Mg$_{3}$PdCu (Cmcm, No. 63) by DFT (r2SCAN) → bulk modulus 68 GPa
Ba$_{2}$AgTaO$_{6}$ (Fm-3m, No. 225) by DFT (r2SCAN) → bulk modulus 138 GPa
Ta$_{2}$VAu$_{2}$ (I4/mmm, No. 139) by DFT (r2SCAN) → bulk modulus 206 GPa
C9H11NO6S (P-1) by r²SCAN+rVV10 → bulk modulus 16 GPa
KBaFeO$_{3}$ (Cmce, No. 64) by r²SCAN+U → bulk modulus 58 GPa
Ca$_{2}$Au$_{3}$In$_{4}$Si$_{2}$ (Cmmm, No. 65) by DFT (r2SCAN) → bulk modulus 74 GPa
ScMgAu$_{4}$ (C2/m, No. 12) by DFT (r2SCAN) → bulk modulus 116 GPa
Ti$_{4}$SiN$_{2}$ (Cmcm, No. 63) by DFT (r2SCAN) → bulk modulus 206 GPa
K2PO3F (Pnma) by DFT (r2SCAN) → bulk modulus 32 GPa
MgWRh$_{6}$ (P4/mmm, No. 123) by DFT (r2SCAN) → bulk modulus 242 GPa
As$_{2}$OS$_{2}$ (P1, No. 1) by r²SCAN+rVV10 → bulk modulus 20 GPa
KCd$_{4}$V$_{3}$O$_{12}$ (Cc, No. 9) by DFT (r2SCAN) → bulk modulus 93 GPa
MgTaPd$_{2}$ (P4/mmm, No. 123) by DFT (r2SCAN) → bulk modulus 147 GPa
BiGaAl$_{2}$S$_{6}$ (C2/c, No. 15) by r²SCAN+rVV10 → bulk modulus 20 GPa
chalcopyrite AISe by r²SCAN+rVV10 → bulk modulus 54 GPa [experiment: bulk modulus 42 GPa (chalcopyrite)]
ZrIrPtCu (Pmmm, No. 47) by DFT (r2SCAN) → bulk modulus 220 GPa
LaPaN$_{2}$Te (I4mm, No. 107) by DFT (r2SCAN) → bulk modulus 86 GPa
BaPdBi (P6$_{3}$/mmc, No. 194) by r²SCAN+rVV10 → bulk modulus 51 GPa
MgCoZn (Imma, No. 74) by DFT (r2SCAN) → bulk modulus 96 GPa
Ti$_{3}$C$_{2}$ (Fddd, No. 70) by DFT (r2SCAN) → bulk modulus 183 GPa
La6PdZn5 (Cmmm) by DFT (r2SCAN) → bulk modulus 53 GPa
Ba$_{2}$VO$_{4}$ (I4/mmm, No. 139) by r²SCAN+U → bulk modulus 101 GPa
Zn2GaSbO6 (R3) by DFT (r2SCAN) → bulk modulus 204 GPa
YRhIrGa2 (I-4m2) by DFT (r2SCAN) → bulk modulus 140 GPa